ordered ZnS₀.₂₅Se₀.₅Te₀.₂₅ in P3m1, No. 156 by Stillinger-Weber (force field) → lowest optical phonon at the zone centre (negative if imaginary) 51.88 cm⁻¹
MnBeZn₂O₄ in I4̄2m, No. 121, -0.8% [110] uniaxial strain by CAM-B3LYP → lowest optical phonon at the zone centre (negative if imaginary) 162.8 cm⁻¹
Ga₄PNSb₂ in Pmm2, No. 25 by SevenNet-0 (machine-learned potential) (remark: doubtful: it relaxed to a cell whose proportions differ from the given one's by over 8%) → lowest optical phonon at the zone centre (negative if imaginary) 32.36 cm⁻¹
HfSH₂ in R3m, No. 160 by HSE06 → lowest optical phonon at the zone centre (negative if imaginary) 255.1 cm⁻¹
ordered SrZn₂In₀.₅Ga₀.₅Ge in Amm2, No. 38, lattice fixed to that of Sr₂Zn₄AlGaGe₂ by PBEsol → lowest optical phonon at the zone centre (negative if imaginary) 56.76 cm⁻¹
NaGaAs in C2/m, No. 12, at 6 GPa by HSE06 → lowest optical phonon at the zone centre (negative if imaginary) 84.01 cm⁻¹
HfSn2O6 in P-31m, -1.2% uniaxial strain along [0001] by PET-MAD-S 1.6+D3(BJ) (machine-learned potential) → lowest optical phonon at the zone centre (negative if imaginary) 99.08 cm⁻¹
Ba3FeBi2O9 in P-3m1, +2.25% shear strain between [11-20] and [1-100] by PBEsol → lowest optical phonon at the zone centre (negative if imaginary) 36.46 cm⁻¹